First-principles data

formula & system & functional & remark & lattice thermal conductivity at 300 K (1e17 defects/cm³) [W/(m K)] & lattice thermal conductivity at 300 K (1e18 defects/cm³) [W/(m K)] & lattice thermal conductivity at 300 K (1e19 defects/cm³) [W/(m K)] & lattice thermal conductivity at 300 K (1e20 defects/cm³) [W/(m K)] & lattice thermal conductivity at 300 K (1e21 defects/cm³) [W/(m K)] \\
\hline
4H-SiC & Mg$_{Si}$ defect, 4H phase, silicon k position, q = -2, orientation-averaged, no scattering by free electrons or holes & HSE06 (partly with r²SCAN force constants) + T-matrix and Boltzmann transport & the same calculation in r2SCAN missed its lab check on dopants that give free carriers; the defect's scattering is probably a little low & 471 & 467 & 437 & 320 & 160 \\